When Ti3Mo5 [P-4m2] is calculated with r2SCAN meta-GGA, the average volume per atom is 15.7 Å^3/atom.